amorphous Al2O3 with 7.2 OH per nm², surface Al atom (bonded to 5 O, and to O of the adsorbate; 1.9 Å below the adsorbate-free surface's top heavy atom) beside intact adsorbed SiMe3(OMe), coverage 0.90 per nm²
functional: r²SCAN ΔSCF on r²SCAN+rVV10 geometries
remark: its lab check passed, but had no case like this; one small patch, and a learned potential made the glass; the surface is metastable, as it has a lower form
Al 2p3/2 CLS relative to the substrate component: 0.74 eV
initial-state term of ΔEB(Al 2p3/2) relative to the substrate line: 0.64 eV
Al 2p3/2 core-level shift from the substrate line (final-state part only): 0.10 eV

bare NiAl (110) substrate, surface Al atom (bonded to 6 Ni and Al, and to 2 F of the adsorbate; 0.3 Å above the adsorbate-free surface's top heavy atom) beside reacted SF4 (split into S (on Al and Ni), 2 × F (on Al and Ni) and 2 × F (on Al)), adsorbed at a surface density of 1.08 × 10¹⁴ per cm²
functional: r²SCAN ΔSCF on r²SCAN+rVV10 geometries
remark: its lab check passed, but had no case like this; other products may be lower
Al 2p3/2 CLS relative to the substrate component: 0.96 eV
initial-state term of ΔEB(Al 2p3/2) relative to the substrate line: 0.78 eV
Al 2p3/2 core-level shift from the substrate line (final-state part only): 0.18 eV

bare AlN (10-10) substrate, surface Al atom (bonded to 4 N, and to Ga of the adsorbate; 1.0 Å below the adsorbate-free surface's top heavy atom) beside reacted GaMe3 (split into CH3Ga (on Al and N) and 2 × CH3 (on Al)), adsorbed at a surface density of 1.08 × 10¹⁴ per cm²
functional: HSE06 ΔSCF on r²SCAN+rVV10 geometries
remark: its lab check passed, but had no case like this; other products may be lower
Al 2p3/2 CLS relative to the substrate component: 0.04 eV

bare RuAl (110) substrate, surface Al atom (bonded to 6 Ru and 4 Al, and to Cl and Nb of the adsorbate; level with the adsorbate-free surface's top heavy atom) beside reacted NbCl5 (split into Cl3Nb (on Al and Ru) and 2 × Cl (on Al and Ru)), adsorbed at a surface density of 1.00 × 10¹⁴ per cm²
functional: PBEsol ΔSCF on r²SCAN+rVV10 geometries
remark: its lab check passed, but had no case like this; other products may be lower
Al 2p3/2 CLS relative to the substrate component: 0.80 eV